Computed values

Calculations on a C atom (in C12H33N4Ti; bonded to 2 H, N and C; C-N 1.49 Å, C-C 1.52 Å) of reacted Ti(NEtMe)4 (turned into C12H33N4Ti (with H from the slab, on O)) on SiO₂(101) (α-cristobalite, single SiOH: 4.9 nm⁻²) (coverage 0.61 per nm²) with r2SCAN ΔSCF on r2SCAN+rVV10 geometries (remark: its lab check passed, but had no case like this; other products may be lower) yield a core-level C 1s binding energy (from the vacuum level of the adsorbate-free surface, calibrated to one measured line) of 291.34 eV.

With PBEsol ΔSCF on r2SCAN+rVV10 geometries, we obtain for a C atom (bonded to H and 2 C, and to Ir of the surface) of intact adsorbed hexafluoroacetylacetone (enol) on bare Ir(111) (coverage 0.98 per nm²) (remark: its lab check passed, but had no case like this) a core-level C 1s binding energy (from the Fermi level, calibrated to one measured line) of 284.49 eV.